First-principles data

Calculations on Nb$_{4}$Ta$_{5}$Zr (space group P4/mmm) with r2SCAN yield an electric field gradient (EFG) V$_{zz}$ at zirconium nuclei of -5.43 ×10²¹ V/m², a η$_{Q}$(Zr) of 0.00, a magnitude of the Zr quadrupole coupling constant of 23.1 MHz and a highest ν$_{NQR}$(Zr) of 6.94 MHz.
With r2SCAN, we obtain for Ga$_{9}$Au$_{5}$Cs (space group P6$_{3}$/mmc) an electric field gradient (EFG) V$_{zz}$ at cesium nuclei of -4.49 ×10²¹ V/m², a η$_{Q}$(Cs) of 0.00, a magnitude of the Cs quadrupole coupling constant of 0.372 MHz and a highest ν$_{NQR}$(Cs) of 0.080 MHz.